| Crystal | System | Theory | Remark | Lattice parameter a [Å] | Lattice constant c [Å] |
|---|---|---|---|---|---|
| wurtzite GaN alloyed with Lu at 33.3% of the cation sites | (0001) film at 0% biaxial strain, one quasi-random Ga32Lu16N48 cell | r²SCAN+rVV10 | not checked against measurements | 3.358 | 5.262 |